{"formula": "Al₄AsSb₃", "sg": "No. 8", "case": "neutral Va_As center, 32-atom cell, from the pure elements", "xc": "PBEsol", "formation energy [eV]": 3.59}
{"formula": "GeSiO4", "sg": "P-421m", "case": "neutral O vacancy (next to 2 Ge and 1 Si), 24-atom cell, from the pure elements", "xc": "MACE-MPA-0+D3(BJ) (machine-learned potential)", "formation energy [eV]": 5.16}